Computed values

cubic ruthenium ditelluride, substitutional Bi impurity at the Te site, 1 in 16 by MACE-MPA-0 (machine-learned potential) → substitution energy 0.95 eV